Calculated properties

## O2 on Cp-precovered Ru(10-15) (1.8 Cp/nm²), simulation cell of 1.69 nm² in the surface plane
rev-vdW-DF2 results
remark: the program warned about an electronic state; an adsorbed state may be short-lived; only a state on top of the layer, and a chemisorbed one may have been missed; it may split as it lands
intramolecular O–O bond length of the adsorbed species: 1.24 Å